Task: estimate the LAK on r2SCAN geometries result for an O atom (bonded to 2 In, 1 Ga and 1 Zn at 1.83 to 2.32 Å) in amorphous In-Ga-Zn oxide (In:Ga:Zn = 1:3:2) (defect-free, quenched sample 3) (remark: such values missed their lab check; a learned potential made the glass; the sign means little, as η is near 1).
Answer: ¹⁷O QCC (C_Q) -3.57 MHz

Q: What does LAK on r2SCAN geometries give for an O atom (bonded to 2 In and 1 Zn; 3.84 Å from the defect) at interstitial H (charge -1; as a hydroxyl; nearest metals Zn at 2.4 Å, Zn at 2.5 Å, In at 2.8 Å, In at 2.9 Å and In at 2.9 Å) in amorphous mixed oxide of indium, gallium and zinc in the atomic proportions 2:2:1 (remark: such values missed their lab check; a learned potential made the glass; metals trap two of the electrons, and in HSE06 such forms are almost never as stable as charge +1; includes a lasting rearrangement of the glass)?
A: The ¹⁷O QCC (C_Q) is -3.66 MHz.

Task: estimate the LAK on r2SCAN geometries result for an O atom (bonded to 3 In; 3.08 Å from the defect) at interstitial H (charge -1; as H on metal; nearest metals In at 1.8 Å, Zn at 2.0 Å, Zn at 2.4 Å, Zn at 2.5 Å and In at 3.2 Å) in a-InGaZnO4 (low density, 5.24 g/cc) (remark: such values missed their lab check; a learned potential made the glass; usually not the lowest form at this charge).
Answer: ¹⁷O QCC (C_Q) 4.75 MHz

Task: estimate the r2SCAN result for an O atom (bonded to 1 In, 1 Ga and 1 Zn; 2.84 Å from the defect) at an O vacancy (charge +2; the missing O was bonded to 3 Ga; nearest metals Ga at 2.5 Å, Ga at 2.6 Å, Ga at 2.8 Å, Zn at 3.5 Å and Ga at 3.6 Å) in amorphous mixed oxide of indium, gallium and zinc in the atomic proportions 1:2:1 (remark: such values missed their lab check; a learned potential made the glass; includes a lasting rearrangement of the glass).
Answer: ¹⁷O QCC (C_Q) -4.54 MHz and asymmetry η_Q of the quadrupole coupling tensor 0.74

Q: What does LAK on r2SCAN geometries give for an O atom (bonded to 1 In, 1 Ga and 2 Zn; 3.24 Å from the defect) at an O vacancy (charge +2; the missing O was bonded to 1 In and 2 Ga; nearest metals In at 2.0 Å, Ga at 2.6 Å, Ga at 2.7 Å, Zn at 3.1 Å and Zn at 3.3 Å) in amorphous mixed oxide of indium, gallium and zinc in the atomic proportions 2:1:1 (remark: such values missed their lab check; a learned potential made the glass)?
A: The ¹⁷O QCC (C_Q) is 2.49 MHz.

Task: estimate the r2SCAN result for an O atom (bonded to 1 Ga and 2 Zn; to 1 Ga and 3 Zn without the defect; 3.21 Å from the defect) at an O vacancy holding one H (charge -1; as H on metal; the missing O was bonded to 4 Zn; nearest metals Zn at 1.9 Å, Zn at 2.1 Å, Zn at 2.1 Å, Zn at 2.8 Å and Zn at 3.0 Å) in amorphous mixed oxide of indium, gallium and zinc in the atomic proportions 1:1:4 (remark: such values missed their lab check; a learned potential made the glass; it may ionize in a larger cell; metals trap two of the electrons, and in HSE06 such forms are almost never as stable as charge +1).
Answer: ¹⁷O QCC (C_Q) 4.13 MHz and asymmetry η_Q of the quadrupole coupling tensor 0.53

Q: What does LAK on r2SCAN geometries give for an O atom (bonded to 2 In and 2 Zn; 2.44 Å from the defect) at interstitial H (charge -1; as H on metal; nearest metals Zn at 1.5 Å, In at 2.2 Å, Zn at 2.5 Å, In at 2.6 Å and Zn at 2.8 Å) in indium zinc oxide (amorphous, 1 In per 2 Zn) (remark: such values missed their lab check; a learned potential made the glass; usually not the lowest form at this charge; includes a lasting rearrangement of the glass)?
A: The ¹⁷O QCC (C_Q) is -2.44 MHz.

Task: estimate the LAK on r2SCAN geometries result for an O atom (bonded to 1 In, 1 Ga and 1 Zn; 3.32 Å from the defect) at interstitial H (charge +1; as a hydroxyl; nearest metals Zn at 2.5 Å, Zn at 2.6 Å, In at 2.8 Å, Zn at 2.8 Å and Zn at 2.9 Å) in amorphous mixed oxide of indium, gallium and zinc in the atomic proportions 1:1:2 (remark: such values missed their lab check; a learned potential made the glass).
Answer: ¹⁷O QCC (C_Q) 4.01 MHz

Q: What does r2SCAN with semicore states give for an O atom (bonded to 4 Zn at 1.90 to 2.01 Å) in amorphous In-Zn oxide (In:Zn = 1:5) (defect-free, quenched sample 1) (remark: such values missed their lab check; a learned potential made the glass)?
A: The ¹⁷O QCC (C_Q) is -1.18 MHz.

Q: What does r2SCAN give for an O atom (bonded to 2 In, 1 Ga and 1 Zn; 3.01 Å from the defect) at interstitial H (charge -1; as a hydroxyl; nearest metals In at 2.6 Å, In at 2.7 Å, In at 2.7 Å, Zn at 2.8 Å and Ga at 2.9 Å) in amorphous mixed oxide of indium, gallium and zinc in the atomic proportions 5:1:6 (remark: such values missed their lab check; a learned potential made the glass; metals trap two of the electrons, and in HSE06 such forms are almost never as stable as charge +1; includes a lasting rearrangement of the glass)?
A: The ¹⁷O QCC (C_Q) is 3.04 MHz and the asymmetry η_Q of the quadrupole coupling tensor is 0.59.

Task: estimate the r2SCAN with semicore states result for an O atom (bonded to 3 In and 1 Ga at 1.88 to 2.39 Å) in amorphous In-Ga oxide (In:Ga = 3:1) (defect-free, quenched sample 2) (remark: such values missed their lab check; a learned potential made the glass).
Answer: ¹⁷O QCC (C_Q) -2.99 MHz

Q: What does LAK on r2SCAN geometries give for an O atom (bonded to 1 In and 2 Zn; 2.99 Å from the defect) at an O vacancy holding two H (charge 0; as two H on metals; the missing O was bonded to 1 Ga and 3 Zn; nearest metals Zn at 2.0 Å, Zn at 2.1 Å, Ga at 2.6 Å, Zn at 2.8 Å and Zn at 3.3 Å) in amorphous mixed oxide of indium, gallium and zinc in the atomic proportions 1:3:6 (remark: such values missed their lab check; a learned potential made the glass)?
A: The ¹⁷O QCC (C_Q) is 4.91 MHz.

Task: estimate the HSE06 on r2SCAN geometries result for an O atom (bonded to 2 In and 2 Zn; 3.23 Å from the defect) at an O vacancy (charge 0; the missing O was bonded to 3 In and 1 Zn; nearest metals In at 1.7 Å, In at 2.1 Å, Zn at 2.3 Å, In at 2.4 Å and Zn at 3.3 Å) in amorphous mixed oxide of indium, gallium and zinc in the atomic proportions 4:1:1 (remark: such values missed their lab check; a learned potential made the glass; it may ionize in a larger cell).
Answer: ¹⁷O QCC (C_Q) -2.30 MHz

Task: estimate the HSE06 on r2SCAN geometries result for an O atom (bonded to 3 In and 1 Ga; 3.40 Å from the defect) at interstitial H (charge +1; as a hydroxyl; nearest metals Ga at 2.3 Å, In at 2.5 Å, Ga at 2.7 Å, Ga at 2.8 Å and In at 3.1 Å) in indium gallium oxide (amorphous, 1 In per 2 Ga) (remark: such values missed their lab check; a learned potential made the glass).
Answer: ¹⁷O QCC (C_Q) 1.42 MHz

Q: What does HSE06 on r2SCAN geometries give for an O atom (bonded to 1 Ga and 3 Zn; 2.72 Å from the defect) at an O vacancy holding one H (charge +1; as H on metal; the missing O was bonded to 1 In, 1 Ga and 2 Zn; nearest metals Zn at 2.0 Å, Zn at 2.0 Å, Ga at 2.2 Å, In at 2.9 Å and Zn at 3.1 Å) in amorphous mixed oxide of indium, gallium and zinc in the atomic proportions 2:1:2 (remark: such values missed their lab check; a learned potential made the glass; includes a lasting rearrangement of the glass)?
A: The ¹⁷O QCC (C_Q) is -4.20 MHz.

Q: What does r2SCAN give for an O atom (bonded to 1 In and 3 Zn; 3.76 Å from the defect) at interstitial H (charge -1; as H on metal; nearest metals In at 1.8 Å, Zn at 1.9 Å, In at 2.5 Å, In at 2.8 Å and Zn at 2.8 Å) in indium zinc oxide (amorphous, 1 In per 1 Zn) (remark: such values missed their lab check; a learned potential made the glass; usually not the lowest form at this charge)?
A: The ¹⁷O QCC (C_Q) is -1.58 MHz and the asymmetry η_Q of the quadrupole coupling tensor is 0.62.